Compound, Symmetry, System, Functional, Remark, Total spin magnetic moment of the cell [Bohr magnetons], Largest atomic spin magnetic moment [Bohr magnetons]
Ga2SiS, I-42d, "Zn substituting for Ga, 1 in 20", vdW-DF2, "doubtful: the moment doesn't fit the electron count, so bands are partly filled on this k-mesh", 0.775, 0.071
ClHMnO, Cmc2_1, "neutral V_O, 32-atom supercell", PBEsol, -, 0.000, 4.236
NbO5V, Pnma, "Ru_V, substitution level 1/4", r2SCAN+rVV10, -, 1, 0.456
layered hexagonal MgMoN2, -, "Y_Mg, substitution level 1/8", MS0, doubtful, 0.500, 0.069